Calculated properties

chlorine-on-oxygen substitutional defect in InGaZnO4 (amorphous, low density, 5.53 g/cm³), charge +1, as a chloride ion, with Cl bonded to Zn at 2.28 Å, In at 2.65 Å, In at 2.73 Å by r²SCAN (remark: a learned potential made the glass; a lower form of another sort isn't counted) => ω_max of the defect (harmonic, host fixed) 303 1/cm, QTAIM charge of that Cl atom -0.66 e
O-site N in amorphous In-Ga mixed oxide ([In]:[Ga] = 3:1), defect charge -1, nitride anion with one Ga–N bond of 1.86 Å and three In–N bonds of 2.23, 2.25 and 2.29 Å by r²SCAN (remark: a learned potential made the glass) => ω_max of the defect (harmonic, host fixed) 685 1/cm, QTAIM charge of that N atom -1.55 e